DFT results

Compound & Symmetry & Method & Result & expt. \\
\hline
rocksalt LaTe & - & revTPSS & enthalpy of formation -1.67 eV per atom & formation enthalpy -279.2 kJ/mol (298 K, Knudsen effusion mass spectrometry) \\
KIO4 & I41/a & r2SCAN+D3 & calculated VBM–CBM gap 3.14 eV & - \\